PBEsol run on Au4In7Sb (Amm2), at 3 GPa finished: volume = 22.7 Å³/atom
Stillinger-Weber (force field) run on Cd3ZnSe4 (Cm), -2% biaxial strain in the (010) plane finished: volume = 25.7 Å³/atom
PBE run on ordered Hf0.25Zr0.5Ti0.25O2 (No. 8), pressurized to 12 GPa finished: volume = 12.9 Å³/atom
PBEsol run on TaReS2Se2 (P3m1) finished: net moment = 0.00 μB/atom
PBE run on SnSi3 (Fmm2) finished: shear modulus (Hill average) = 36.20 GPa, Young's modulus (Hill average) = 91.43 GPa
PBE run on LaScO3 (P-3m1) finished: energy of formation = -3.32 eV/atom
MACE-MPA-0 (machine-learned potential) run on Ga3P2Sb (P3m1) finished: shear modulus (Hill average) = 32.18 GPa, Young's modulus (Hill average) = 82.80 GPa, elastic constant C11 = 105.1 GPa, elastic constant C12 = 39.67 GPa, elastic constant C13 = 40.79 GPa, elastic constant C33 = 131.8 GPa
PBEsol run on NiSi2 (Fm-3m) finished: energy of formation = -0.44 eV/atom; vs lab value: formation enthalpy -20.7 kcal/mol (CaF2 type)